DFT results

Crystal	Symmetry	Case	Functional	Calculated VBM–CBM gap [eV]
monoclinic Ti₂SiGe (110) surface	P2/m	6.8 Å film	DFT-PBE	0.00